Calculations on NiCoAs (space group Pnma, No. 62) with DFT-r2SCAN yield an absorption of a small sphere in water (400 to 700 nm) of 15 μm²/μm³ and an absorption of a small sphere in water (700 to 1350 nm) of 4.5 μm²/μm³.